Calculated properties

Na₂Cs₂TeS (space group P2₁/m, no. 11), superlattice with 2/2 periodicity; DFT (PBE); bulk modulus: 16 GPa
RhCo (space group P4/nmm, no. 129), superlattice with 4/4 periodicity; PET-OMat-S (machine-learned potential); volume: 12.6 Å³/atom
TaSiC₂ (space group P6₃mc, no. 186); rSCAN; density of states within about 0.4 eV of the Fermi level: 0.311 states/eV per atom
PtSSe, two-dimensional (2D) nanosheet, parallel-stacked bilayer, Se on top of Se; PBE+D3(BJ) (remark: doubtful); electron affinity: 5.32 eV
ordered GaSb₀.₅As₀.₅ (space group P4̄m2, no. 115), superlattice with 3/3 periodicity; PET-MAD-S 1.6 (machine-learned potential); elastic Debye temperature: 287.6 K
GaAl₂P₂As (space group Imm2, no. 44); PBE+D2 (remark: doubtful: it includes the strain energy of another functional's geometry); energy of formation: -0.50 eV/atom
Cd4TeSSe2 (space group P3m1), 1 + 1 superlattice; DFT (PBEsol) (remark: doubtful); shear modulus (Hill average): 11.45 GPa; Young's modulus (Hill average): 31.91 GPa; elastic constant C11: 64.92 GPa; elastic constant C12: 47.30 GPa; elastic constant C13: 37.10 GPa; elastic constant C33: 76.38 GPa
GeZrO₄ (space group Pc, no. 7); DFT (PBE); energy of formation: -2.49 eV/atom
cubic Ag₂O; DFT-LDA; energy of formation: -0.13 eV/atom; vs measured: formation enthalpy = -31.05 kJ/mol (298.15 K)
Bi₂SeTe₂, two-dimensional (2D) nanosheet, double layer, interlayer rotation 180°, Te–Te eclipsed across the interface; MACE-MPA-0+D3(BJ) (machine-learned potential); binding energy of the two layers: 0.265 J/m²
ordered AlSb₀.₅As₀.₅ (space group Pca2₁, no. 29), superlattice with 2/2 periodicity; PET-OMat-S (machine-learned potential); volume: 26.6 Å³/atom
MgLiNaGeO₄ (space group C2/m, no. 12), superlattice with 2/2 periodicity; DFT (PBEsol); energy of formation: -2.10 eV/atom
Sn₄S₄Se₃Te (space group P3m1, no. 156); DFT-LDA; volume: 23.7 Å³/atom
MoWSe₂S₂ (space group P6̄m2, no. 187), superlattice with 2/2 periodicity; SevenNet-0+D3(BJ) (machine-learned potential); elastic constant C44: 9.63 GPa; highest zone-centre vibration of the computed cell: 431.5 cm⁻¹; Poisson's ratio (Hill average): 0.332
ordered Hf₂.₅Ti₂.₅Nb (space group Pm, no. 6), superlattice with 1/1 periodicity; DFT (PBE); density: 9.303 g/cm³; mean distance to the nearest neighbour: 2.884 Å; lattice constant a: 6.737 Å; lattice constant b: 3.442 Å; lattice constant c: 10.50 Å; β of the conventional cell: 105.0 °
W₂Ta₂TiZr (space group Pmna, no. 53), superlattice with 2/2 periodicity; DFT (PBEsol); energy of formation: 0.15 eV/atom